Computed values

- WCr$_{3}$ [No. 63]: DFT (r2SCAN) calculated band-gap energy (incl. SOC) 0.00 eV
- LaIrAsF [No. 129]: DFT (r2SCAN) atomic volume 18 Å³/atom
- Li$_{2}$NiH$_{6}$ [No. 225]: DFT (r2SCAN) atomic volume 7 Å³/atom
- Ba$_{4}$Nb$_{4}$O$_{11}$ [No. 123]: DFT (r2SCAN) wavelength at the reflectance minimum 490 nm, R at the reflectance dip 12 %